Computed values

| compound | system | theory | remark | thermodynamic charge transition level ε(+1/-1) referenced to the Si0.5Ge0.5 valence band maximum [eV] |
|---|---|---|---|---|
| H added to a regular Si-Si bond near the interface of SiO2 on Si-strained Si0.5Ge0.5(001) | 1.6 Å into the Si0.5Ge0.5 from interface 1 | HISS | one site in one model; its depth differs with its charge; the same calculation in HSE06 missed its lab check | 0.56 |